DFT results

A surface Mo atom (bonded to H, O and 10 Mo, and to C of the adsorbate; 1.1 Å below the adsorbate-free surface's top heavy atom) beside reacted imidazole (split into C3H3N2 (on Mo) and H (on Mo)) on Mo(110) surface with a 1/2 ML (2×1) oxygen overlayer in threefold sites (coverage 0.89 per nm²) was studied in r2SCAN+rVV10 (remark: other products may be lower), where its bond length Mo-H equals 1.84 Å, its bond length Mo-O equals 2.15 Å, its shortest bond length Mo-Mo equals 2.64 Å, its longest bond length Mo-Mo equals 3.24 Å and its bond length Mo-C (to the adsorbate) equals 2.13 Å.